DFT results

compound & symmetry & system & method & remark & result \\
\hline
gas-phase reaction Co(dmap)2 + H2O → Co(OH)(dmap) + Hdmap & - & dmap: 1-dimethylamino-2-propoxo & transition-state theory on PBE0-D3(BJ) & not checked against measurements; the saddle lies below the separated products; the products need a change of spin; the barrier from the reactants' complex may be much higher & log10 of the rate per molecule in s⁻¹ under 100 Pa of the co-reactant (200 °C) 0.7; log10 of the rate per molecule in s⁻¹ under 100 Pa of the co-reactant (300 °C) 0.9; log10 of the rate per molecule in s⁻¹ under 100 Pa of the co-reactant (400 °C) 1.2 \\
O vacancy with added H near the interface of Al2O3 on GaN(0001) & - & interface 1 between GaN (Ga face, (0001)) and amorphous Al2O3, 0.8 Å into the Al2O3 & HISS & one site in one model; a lower structure may be missing; not checked against measurements & binding energy (positive if bound) relative to a free H atom (Fermi level at mid-gap of GaN) 3.05 eV \\
180° polarization domain wall on the (010) plane of orthorhombic Zr0.929Si0.071O2 (space group No. 29, Pca2_1) & - & tetragonal pattern in antiphase across the wall, in-register polar layers, local Pbca (space group 61) arrangement, 168-site random-alloy model, one configuration only & PBEsol on r2SCAN+rVV10 geometries & not checked against measurements & wall energy 27 mJ/m² \\
P21/c-phase HfO2 with 6.25% of the cation sites taken by Gd and 3.12% of the anion sites taken by F & - & zero external stress, random alloy modelled by one Hf30Gd2O62F2 SQS & LDA & not checked against measurements; 4f levels left out & computed band gap (counting any defect levels) 4.01 eV \\
interstitial H near the Si3N4/Si(001) interface & - & 0.5 Å from interface 1 into the Si, q = +1: bonded to 1 N, q = -1: bonded to 2 Si & r2SCAN & one site in one model; the H stays a proton, with its electrons on the stack's own atoms; the same calculation in HSE06 missed its lab check & effective correlation energy U (charge 0) -0.85 eV \\
2H-MoS2 & P63/mmc & P on S's site next to a vacancy of S, 2H polytype, at the measured lattice, charge -1 & r2SCAN & - & Bader charge of Mo (one atom 1.8 Å from the defect's centre) 1.00 e; Bader charge of S (mean over 2 atoms 2.7 Å from the defect's centre) -0.67 e; Bader charge of Mo (one atom 2.9 Å from the defect's centre, the lower in value of 2 sorts there) 1.07 e; Bader charge of Mo (one atom 2.9 Å from the defect's centre, the higher in value of 2 sorts there) 1.15 e; Bader charge of S (mean over 2 atoms 3.5 Å from the defect's centre) -0.65 e; Bader charge of Mo (one atom 3.6 Å from the defect's centre) 1.07 e \\
3C-SiC & - & C self-interstitial (C(i)), 3C polytype, charge +1, spin 1/2, about D2 symmetry, nucleus: C with 4 Si at 1.86 to 1.89 Å, 5.76 Å from the atom with the most spin, mean of 4 alike & r2SCAN on HSE06 geometries & in a test radical the isotropic part was over 25% off the all-electron value & isotropic ¹³C hyperfine coupling a 4.32 MHz; axial ¹³C hyperfine coupling b (A∥ = a + 2b) 0.43 MHz \\
NiHfGe & Pnma, orthorhombic & DFT-r2SCAN optimised structure, b_0 < a_0 < c_0 & HSE06 & its Fermi surface is small, so slight doping could change this greatly & product ρλ of resistivity and mean free path (constant mean free path, along a) 251 ×10⁻¹⁶ Ω m²; product ρλ of resistivity and mean free path (constant mean free path, along b) 99.5 ×10⁻¹⁶ Ω m²; product ρλ of resistivity and mean free path (constant mean free path, along c) 193 ×10⁻¹⁶ Ω m²; product ρλ of resistivity and mean free path (constant mean free path, from the conductivity's mean over directions) 156 ×10⁻¹⁶ Ω m² \\
single I-for-Mo substitution 3.1 Å under the terminating Si plane of tetragonal MoSi2(112) & - & - & rev-vdW-DF2 & this method missed its lab check on pure metals; metastable, as a structure with a displaced host atom lies over 1 eV lower; reference state: metastable, as a structure with a displaced host atom lies lower & segregation energy (from the like site 5.0 Å deep, negative if this site is favored) -0.97 eV \\
HfO2, tetragonal, S.G. P42/nmc, 3.12% of cation sites occupied by Si & - & zero external stress, random alloy modelled by one Hf31SiO64 SQS & r2SCAN & the same calculation in r2SCAN+rVV10 missed its lab check; the tetragonal cell has distorted in this method & energy relative to the polar Pca21 phase 21.2 meV per formula unit \\
scission of Ti(CH3)Cl3* into Ti(CH3)Cl2* and Cl* on γ-TiAl(110) terminated by Al & - & - & RPBE//rev-vdW-DF2 & this method puts whole depositions too far uphill; may include the slab's own magnetism & reaction energy (each species adsorbed separately) 0.33 eV \\
monoclinic ZrO2 & - & Co replacing Zr (Co(Zr)), total spin moment of 5 μB in the +2 charge state and 4 μB in the +1 charge state & HSE06 & the same atoms are lower as another defect; the spin is unsure; such energies were too low in their lab check & vertical emission energy if radiative (electron capture at charge +2) 3.68 eV \\
anatase-structured TiO2 & - & I41/amd phase, (001) film, biaxial strain of -0.5% & LDA & not checked against measurements & strain energy relative to the stress-free cell 1.5 meV per formula unit; mean in-plane stress (positive if tensile) -1.5 GPa \\
amorphous In-Ga-Zn oxide (In:Ga:Zn = 5:1:3) & - & Ga atom (bonded to 5 O; 2.55 Å from the defect) at an O vacancy (charge +2; the missing O was bonded to 1 Ga and 2 Zn; nearest metals Zn at 2.4 Å, Ga at 2.5 Å, Zn at 2.7 Å, Zn at 3.0 Å and Zn at 3.4 Å) & r2SCAN & not checked against measurements; a learned potential made the glass; includes a lasting rearrangement of the glass; without the cell's charged background, about 0.2 eV higher per unit of positive charge; with the core hole its sign may differ & initial-state Ga 1s binding-energy shift (relative to its element's mean in the defect-free film) 0.42 eV; initial-state Ga 1s binding-energy shift (relative to the same atom without the defect) 0.19 eV \\
amorphous HfO2 with 6.7 OH groups/nm² & - & C atom (bonded to 3 H and Si; one of 3 alike) of intact adsorbed SiMe3(OMe), areal coverage of 0.84 per square nanometer & HSE06 ΔSCF on r2SCAN+rVV10 geometries & not checked against measurements; one small patch, and a learned potential made the glass & core-level C 1s binding-energy shift (relative to C bonded to 3 H and Si in gaseous SiMe3(OMe)) -0.77 eV \\
fluorinated β-Ga2O3(010) with 11.6 F/nm² & - & reaction Ga(NH3)* + NH3(g) → Ga(NH3)2* at a top Ga atom (originally bonded to 3 F and 2 O), in-plane supercell area: 1.37 nm2 & rev-vdW-DF2//r2SCAN+rVV10 & not checked against measurements; a state may be metastable; the surface is metastable, as it has a lower form & reaction energy of the ligand's uptake -0.23 eV \\
Ge(110), with one H on each top Ge atom & - & etch step (*Ge)(*GeH)2GeH + H2O(g) + H2O(g) → (*Ge)(*GeH)2Ge(OH) + H2(g) + H2O(g) (H2O replacing H, with a second H2O as the proton's relay), 1.36 nm² cell & r2SCAN+rVV10 & - & change in the cell's outward dipole (at the transition state, from the surface before the step) 0.21 e Å; Hirshfeld charge of the reacting Ge atom (at the transition state) 0.17 e; change in the cell's outward dipole (after the step, with any gaseous product gone, from the surface before the step) -0.11 e Å \\
amorphous SiO2 with an OH coverage of 4.1 nm⁻² & - & etch step (*O)2SiF(OH) + H2O(g) → (*O)SiF(OH)2 + *OH (H2O breaking the Si-O back bond), initial first coordination shell of one Si: F at 1.59 Å and O at 1.59, 1.61, 1.63 Å, in-plane cell area 1.45 nm² & rev-vdW-DF2//r2SCAN+rVV10 & not checked against measurements; one patch of a glass that a learned potential made; one site of one small amorphous model; the reference surface relaxed to a lower form; the surface is metastable, as it has a lower form & adsorption energy before reaction (negative if bound) -0.73 eV; reaction energy (from the separated reactants to the product) -0.06 eV; reaction energy (from the separated reactants to the product, at the best site found) -0.54 eV \\
the gas-phase reaction GeMe(OMe)3 → Ge(OMe)3 + Me & - & - & a collision-limit estimate on r2SCAN-D4//PBE0-D3(BJ) & not checked against measurements & log10 of an upper bound on the high-pressure rate constant in s⁻¹ (200 °C) -15.4; log10 of an upper bound on the high-pressure rate constant in s⁻¹ (300 °C) -9.6; log10 of an upper bound on the high-pressure rate constant in s⁻¹ (400 °C) -5.5 \\
amorphous In-Ga-Zn-O (In:Ga:Zn = 4:1:1) & - & Zn atom (bonded to 4 O; 3.62 Å from the defect) at an O vacancy (charge 0; the missing O was bonded to 2 In and 2 Ga; nearest metals Ga at 1.5 Å, Ga at 1.7 Å, In at 2.3 Å, In at 2.4 Å and Ga at 3.4 Å) & HSE06 on r2SCAN geometries & such values missed their lab check; a learned potential made the glass; the structure isn't a minimum in HSE06; the sign means little, as η is near 1 & quadrupole coupling C_Q of ⁶⁷Zn -25.3 MHz \\
Si-O bond-breaking step in wet etching of SiO2 (modeled by the Si(OH)F2-OSiH3 cluster) by liquid water & - & associative mechanism, in pure water, 3 extra water molecules treated explicitly & ωB97M-V/SMD//B3LYP-D4 & this method missed its lab check & Gibbs energy barrier at 25 °C (largest rise from the reactants or any minimum reached first) 41.1 kJ/mol; log10 of the Eyring rate per bond in s⁻¹ (25 °C, in pure water) 5.6 \\
gas-phase dissociation ZnCl(Me-amd) → Zn(Me-amd) + Cl & - & Me-amd: N,N'-dimethylacetamidinato & B2GP-PLYP-D3(BJ)//ωB97X-D3(BJ) & not checked against measurements & bond dissociation energy at 0 K 4.62 eV \\
gaseous SnMe(OMe) & - & name: methoxo(methyl)tin & ωB97M-V//ωB97X-D3(BJ) & not checked against measurements & vertical ionization energy 8.39 eV; adiabatic ionization energy 8.09 eV; vertical electron affinity 0.50 eV; adiabatic electron affinity 0.66 eV; anion vertical detachment energy 0.85 eV \\
vacancy-compensated Cr-doped Hf0.5Zr0.5O2 (monoclinic, P21/c) with 12.5% Cr on cation sites and 3.12% vacancies on O sites & - & zero external stress, random alloy modelled by one Hf14Zr14Cr4O62 SQS & PBEsol & not checked against measurements & mean optical permittivity 5.37 \\